{"formula": "TlLaF4", "sg": "P4/mmm", "xc": "MS2", "remark": "doubtful: it includes the strain energy of another functional's geometry", "ΔH_f [eV per atom]": -3.21}